Task: estimate the HSE06 result for an arsenic substitutional on nitrogen (site 1 of 3) in Mg2TiSiN4 in #31 (substituted fraction x = 1/16).
Answer: energy of substitution 4.10 eV

Task: estimate the SevenNet-0 (machine-learned potential) result for F substituting for O (6-fold site) in Ca6PtO8 in Fm-3m (1 in 32).
Answer: energy of substitution -0.77 eV

Task: estimate the GGA-PBEsol result for a platinum substitutional on rhodium in KRhTe2 in #166 (substituted fraction x = 1/7).
Answer: energy of substitution 0.56 eV

Q: What does MACE-MPA-0 (machine-learned potential) give for a gallium substitutional on nickel in shandite (Ni3Pb2S2) (substituted fraction x = 1/12)?
A: The energy of substitution is 1.43 eV.